According to r²SCAN+D3(BJ), C10H14O4Pt (P-1) (remark: doubtful) has a hole effective mass mh* harmonically averaged over directions of 2.341 m₀.